Calculated properties

CuInGe<sub>2</sub>O<sub>6</sub> (R3), Cd<sub>Cu</sub>, on 1 of 4 sublattice sites | DFT-PBEsol | mean density of states in a window of roughly ±0.4 eV centred on E<sub>F</sub>: 0.090 states/eV per atom
1T-TaS<sub>2</sub>, Ru<sub>Ta</sub>, x_Ru = 11.1% | DFT-HSE06 | mean density of states in a window of roughly ±0.4 eV centred on E<sub>F</sub>: 0.315 states/eV per atom
TiMoSe<sub>4</sub>, As<sub>Se</sub> (next to 1 Mo and 2 Ti) in a sheet, x_As = 12.5% | WC | mean density of states in a window of roughly ±0.4 eV centred on E<sub>F</sub>: 0.708 states/eV per atom
B2 TiRu, Cu<sub>Ti</sub>, x_Cu = 12.5% | r2SCAN-L | mean density of states in a window of roughly ±0.4 eV centred on E<sub>F</sub>: 0.604 states/eV per atom
Sc<sub>2</sub>Al (P6<sub>3</sub>/mmc), In<sub>Al</sub>, x_In = 16.7% | DFT (LDA) | mean density of states in a window of roughly ±0.4 eV centred on E<sub>F</sub>: 1.165 states/eV per atom
SnSi3C (Cm), neutral Sn vacancy (4-fold site), 30-atom cell | HSEsol | mean density of states in a window of roughly ±0.4 eV centred on E<sub>F</sub>: 0.167 states/eV per atom
hexagonal HfB<sub>2</sub>, Mn<sub>Hf</sub>, on 1 of 8 sublattice sites | DFT-r2SCAN | mean density of states in a window of roughly ±0.4 eV centred on E<sub>F</sub>: 0.109 states/eV per atom | net spin magnetization integrated over the cell: 3.418 Bohr magnetons | maximum local spin moment: 3.621 Bohr magnetons
CsTcF<sub>6</sub> (R-3m) | rSCAN (remark: doubtful: the average over energy may be far from the value at the Fermi level itself, and can even change the other way) | mean density of states in a window of roughly ±0.4 eV centred on E<sub>F</sub>: 1.045 states/eV per atom